Formula, Case, Theory, Remark, Gibbs free energy barrier at 25 °C (largest rise from the reactants or any preceding minimum) [kJ/mol], Common logarithm of the transition-state theory (TST) rate per bond per second in 1 molar etchant at 25 °C
"breaking of the Hf-O bond in a cluster model of HfO2, HfF3-OHf(OH)3, by aqueous H2O2 along a pathway that preserves the latter's O-O bond", "3 additional explicit water molecules, 1 M etchant, pathway in which the metal first binds the incoming group", r2SCAN-D4/SMD//B3LYP-D4, "this method missed its lab check; the metal has fewer neighbors than in many solids, so may react far more easily than its film; the metal may hold too few waters; ωB97M-V's barriers on metals are below measured ones; forms with a further bridge, which can be much lower, were left out", 56.0, 3.0